Co2 Ge4 Pd1 Pt1 (Pm, No. 6); DFT-PBEsol (remark: doubtful: it includes the strain energy of another functional's geometry); formation enthalpy: -0.37 eV per atom
Cl1 H1 Na2 (R-3m, No. 166); PBE+D2; formation enthalpy: -1.12 eV per atom
Bi2Se2Te (I-4m2); SevenNet-0 (machine-learned potential); formation enthalpy: -0.14 eV per atom; vs lab value: Bi2Se2Te (R-3m): formation enthalpy -128 kJ/mol
Al1 Cu2 Ga1 Te4 (I-4, No. 82); DFT-PBE; formation enthalpy: -0.30 eV per atom
Br8 Ca5 Cl2 (P4/n, No. 85); PET-MAD-S 1.6 (machine-learned potential); formation enthalpy: -2.46 eV per atom
MnHg2F6 (P42/mnm); PBE+U; formation enthalpy: -2.12 eV per atom
Ge1 Si1 Sn1 (Cm, No. 8); PET-OMat-S (machine-learned potential); formation enthalpy: 0.08 eV per atom
Al1 Hf1 N3 Zr3 (P-6m2, No. 187); LAK (remark: doubtful: it includes the strain energy of another functional's geometry); formation enthalpy: -1.50 eV per atom
SbBP2 (P-3m1); PBE+D3(BJ); formation enthalpy: 0.03 eV per atom
Hf3 Nb2 Te10 (P-3m1, No. 164); DFT-PBE (remark: doubtful: it includes the strain energy of another functional's geometry); formation enthalpy: -0.63 eV per atom
Cl1 P2 Pb1 Ta1 (Ima2, No. 46); DFT-PBEsol; formation enthalpy: -0.32 eV per atom
Cl3 Cs1 Pb1 (Amm2, No. 38); DFT-PBE (remark: doubtful: it includes the strain energy of another functional's geometry); formation enthalpy: -1.57 eV per atom